First-principles data

r²SCAN+rVV10 predicts that the (100) surface of BaIrAs (P213) has an E_surf of 1.22 J/m2.
r2SCAN meta-GGA gives the Al2Ge2O7 (11-2) surface (No. 15) an E_surf of 1.41 J/m2.
r²SCAN+rVV10 predicts that the (102) surface of SrBe2As2 (I4/mmm) has an E_surf of 0.72 J/m2.
r2SCAN meta-GGA predicts that the V20PdSi4C7 (021) surface (No. 35) has an E_surf of 2.49 J/m2.
r²SCAN+rVV10 gives the (11-1) facet of LaNb(PO4)2(SO4) (No. 9) (remark: may be polar) an E_surf of 0.78 J/m2.
r2SCAN meta-GGA gives the La2Ni21B6 (111) surface (No. 225) an E_surf of 1.77 J/m2.
r2SCAN meta-GGA gives the Ho2PSe (010) surface (No. 59) an E_surf of 0.74 J/m2.
r2SCAN meta-GGA gives the (20-3) surface of Ba15PbO4F24 (Cm) an E_surf of 0.38 J/m2.